First-principles data

| Compound | Symmetry | Method | Remark | ΔE (vs. Pmmn phase) [meV/atom] |
|---|---|---|---|---|
| Hf1 O4 Zr1 | P21/c | DFT-PBE | doubtful: it includes the strain energy of another functional's geometry | 3.60 |